Simulation summary

Q: What does r²SCAN+rVV10 with HSE06 band edges give for Pnma NaMgF$_{3}$ (001) grown on Fm$\bar{3}$m PbSe (110)?
A: The E$_{v}$(NaMgF$_{3}$) - E$_{v}$(PbSe) is -5.75 eV.

Q: What does r²SCAN+rVV10 with HSE06 band edges give for Mo0.25W0.75Te2 on HfSSe (remark: unreliable, as it has next to no gap)?
A: The E$_{c}$(Mo$_{0.25}$W$_{0.75}$Te$_{2}$) - E$_{c}$(HfSSe) is 1.083 eV.

Q: What does r²SCAN+rVV10 give for I-42d AgAlSe2(110) on I-42d CdGeAs2(110), fit 3 (remark: this method missed its lab check)?
A: The E$_{v}$(AgAlSe$_{2}$) - E$_{v}$(CdGeAs$_{2}$) is -0.87 eV and the E$_{c}$(AgAlSe$_{2}$) - E$_{c}$(CdGeAs$_{2}$) is 0.78 eV.

Task: estimate the r²SCAN with HSE06 band edges result for a film of Zr$_{5}$Pb$_{3}$ on GaN (0001) (remark: this method failed its lab check).
Answer: E$_{c}$ − E$_{F}$ at the interface -0.39 eV and E$_{F}$ − E$_{v}$ at the interface 3.54 eV

Q: What does r2SCAN meta-GGA give for Tl3Mg on amorphous HfO2 (remark: a learned potential made the glass)?
A: The work function Φ of the detached electrode is 3.537 eV and the unrelaxed W$_{sep}$ is 0.980 J m-2.

Task: estimate the r²SCAN with HSE06 band edges result for a film of WIr$_{3}$ on AlN (000$\bar{1}$) (remark: this method failed its lab check).
Answer: E$_{c}$ − E$_{F}$ at the interface 2.42 eV and E$_{F}$ − E$_{v}$ at the interface 3.19 eV

Q: What does r²SCAN+rVV10 give for a Pm$\bar{3}$n Mo$_{3}$Ga (110)/Pm$\bar{3}$m BaSnO$_{3}$ (110) junction?
A: The shortest nearest-neighbor distance across the interface is 1.88 Å and the interfacial dipole is -0.67 eV.

Task: estimate the HSE06 + spin-orbit coupling result for AlAs/Ga$_{0.875}$In$_{0.125}$As, (001) orientation, at the in-plane lattice constant of GaAs.
Answer: E$_{c}$(Ga0.875In0.125As) - E$_{c}$(AlAs) -0.246 eV, E$_{v}$(AlAs) - E$_{v}$(Ga0.875In0.125As) -0.636 eV, calculated band gap E$_{g}$ of AlAs 1.971 eV and calculated band gap E$_{g}$ of Ga0.875In0.125As 1.089 eV

Task: estimate the r²SCAN+rVV10 result for an Ia$\bar{3}$ Dy$_{2}$O$_{3}$ (110)/Fm$\bar{3}$m PbSe (110) junction.
Answer: work of interfacial separation 0.78 J m-2, shortest nearest-neighbor distance across the interface 2.26 Å and interfacial dipole -1.09 eV

Q: What does r2SCAN meta-GGA give for a-Ga$_{2}$O$_{3}$ on single-layer WSe$_{2}$ (remark: a learned potential made the glass; this method failed its lab check)?
A: The insulator density is 4.987 g/cm3 and the gate dielectric optical permittivity ε$_{opt}$ is 3.396.

Task: estimate the r²SCAN+rVV10 with HSE06 band edges result for Cmcm LaRh (010) deposited on Pnnm InS (100) (remark: this method failed a lab check: a barrier's change between two metals on one substrate).
Answer: E$_{c}$ − E$_{F}$ at the interface 0.04 eV and E$_{F}$ − E$_{v}$ at the interface 1.85 eV

Q: What does r²SCAN+rVV10 give for bilayer AgTe (remark: this method failed a lab check: work of separation)?
A: The interlayer separation energy is 0.375 J m-2.